Calculated properties

orthorhombic CuTaBa3As4 (Pmc2_1) was studied in HSE06 hybrid DFT, where its volume equals 31.1 Å³/atom. orthorhombic CdBaCs2Sb2 (Pmc2_1) (temperature: 300) was studied in Boltzmann equation in PET-MAD, on a structure that the potential relaxed and DFT didn't, where its share of the lattice thermal conductivity that is tunnelling between modes at 300 K by the Boltzmann equation in a learned potential equals 43 %, its share of the heat-carrying phonons' scattering that is by four-phonon collisions at 300 K by the Boltzmann equation in a learned potential equals 16 % and its free path beyond which half of the heat is carried at 300 K by the Boltzmann equation in a learned potential equals 3.3 nm. rhombohedral SrBaS2 (R-3m) (gap: HSE06, wavelength: 589, thickness: 500) was studied in an independent-particle absorption spectrum (r²SCAN, shifted to HSE06's gap), where its calculated height of the onset of absorption above the band gap equals 0.33 eV, its spread of the onset of absorption between polarisations equals 0.01 eV, its absorption coefficient at 589 nm equals 0.00 per μm, its limiting solar efficiency of a film 500 nm thick equals 0.9 %, its refractive index at 589 nm equals 2.17 and its birefringence at 589 nm equals 0.006. orthorhombic GaCuK2P2 (Pnma) was studied in r²SCAN+rVV10 with independent particles and HSE06's gap, where absorption reaches 1 per μm (remark: 0.61 eV above the gap), where its photon energy at which absorption reaches 1 per μm equals 1.36 eV. monoclinic V3Cd4KO12 (C2/c) was studied in r²SCAN+rVV10, where its net magnetic moment equals 0.00 μB/atom. Within r2SCAN meta-GGA, orthorhombic TaTiH4 (Pmmn) is found to have a net magnetic moment of 0.00 μB/atom. BaICl (Pnma) was studied in r²SCAN+D3, where its net magnetic moment equals 0.00 μB/atom. Within r²SCAN+rVV10, tetragonal Y5Sr2As5 (I4/mmm) is found to have a density of 4.68 g/cm³ and a cohesive energy of 4.90 eV/atom. Within r2SCAN meta-GGA, Co2Be3 (R-3m) is found to have a density of 5.58 g/cm³, a cohesive energy of 4.32 eV/atom and a states at Fermi level of 0.469 per eV per atom. Within r²SCAN+rVV10, monoclinic KB3O5 (C2) is found to have a density of 2.47 g/cm³, an energy above competing phases of 57 meV/atom and a cohesive energy of 6.35 eV/atom. Within r²SCAN+rVV10, rhombohedral Tl3SbS3 (R3m) (spin-restricted) is found to have a density of 7.13 g/cm³ and a cohesive energy of 3.15 eV/atom. Within r2SCAN meta-GGA, Ti2MnBe2 (Fdd2) is found to have a net magnetic moment of 0.22 μB/atom. tetragonal TiRb2OCl4 (P4mm) was studied in r²SCAN+rVV10, for one domain at 0 K, where its size of the longitudinal piezoelectric coefficient d along c equals 23.8 pC/N. Within the Bethe-Salpeter equation (on r²SCAN's bands), monoclinic ScCuCl4 (Pc) is found to have a binding energy of the lowest singlet exciton by the Bethe-Salpeter equation of 1.063 eV, a height of the first bright exciton above the lowest singlet of 197 meV, a total oscillator strength of the first bright exciton of 0.57 per nm³, a best-polarised oscillator strength of the first bright exciton of 1.7 per nm³ and a height of the lowest singlet exciton above the lowest triplet of 65.2 meV. Within r2SCAN meta-GGA, alpha-Al3Y is found to have a logarithmic mean energy of the phonons that couple of 22.9 meV and a product of λ and the phonons' mean square energy in r2SCAN of 213 meV². rhombohedral PtBaF6 (R-3) (temperature: 300) was studied in r2SCAN meta-GGA, where its lattice thermal conductivity in its best direction at 300 K by the Boltzmann equation in r2SCAN equals 3.81 W/(m K), its lattice thermal conductivity in r2SCAN at 300 K in the worst direction equals 2.08 W/(m K), its ratio of the lattice thermal conductivity in r2SCAN at 300 K in the best direction to that in the worst equals 1.8, its mean lattice thermal conductivity with one isotope of each element at 300 K by the Boltzmann equation in r2SCAN equals 2.66 W/(m K), its mean width of the phonons, as a share of their frequency, in r2SCAN at 300 K equals 2.8 % and its share of the lattice thermal conductivity that is tunnelling between modes at 300 K by the Boltzmann equation in r2SCAN equals 6 %.